First-principles data

## CH3|Ge1Si1|H at −1% strain with 8.5×10¹² holes per cm²
LDA (charged gate) results
Stark shift of the band gap: 53 meV